{"formula": "MgTi3N4", "sg": "Pm-3m, no. 221", "case": "spin-orbit: if heavy", "xc": "DFT-r2SCAN", "phonon-limited resistivity at 300 K along the best direction in r2SCAN, with any correction for spin-orbit coupling [μΩ cm]": 20.44, "ratio of the highest to the lowest resistivity by direction in r2SCAN, with any correction for spin-orbit coupling": 1.00, "phonon-limited resistivity at 77 K by Ziman's formula in r2SCAN, with any correction for spin-orbit coupling [μΩ cm]": 1.19, "rise of the phonon-limited resistivity with temperature at 300 K [% per K]": 0.462, "Drude lifetime of the electrons at 300 K in r2SCAN, with any correction for spin-orbit coupling [fs]": 7.6, "plasma energy in r2SCAN, with any correction for spin-orbit coupling [eV]": 5.62}